Computed values

TASK run on Ga2RuLi (Fm-3m, No. 225) (remark: not checked against measurements) finished: Fermi surface area summed over both spins = 34.8 Å⁻², mean Fermi velocity = 8.66 ×10⁵ m/s, density of states at the Fermi level = 0.363 states/(eV atom)
TASK run on A15 Nb3Al (Pm-3n) (remark: not checked against measurements; the lattice has imaginary phonons at 295 K in one or more functionals) finished: Fermi surface area summed over both spins = 38.6 Å⁻², mean Fermi velocity = 3.26 ×10⁵ m/s, density of states at the Fermi level = 1.51 states/(eV atom)
TASK run on Heusler InAg2Li (remark: not checked against measurements) finished: Fermi surface area summed over both spins = 31.9 Å⁻², mean Fermi velocity = 14.4 ×10⁵ m/s, density of states at the Fermi level = 0.250 states/(eV atom)
r²SCAN with spin–orbit coupling run on C49 ZrSi2 (remark: not checked against measurements) finished: Fermi surface area summed over both spins = 12.6 Å⁻², mean Fermi velocity = 6.84 ×10⁵ m/s, density of states at the Fermi level = 0.206 states/(eV atom)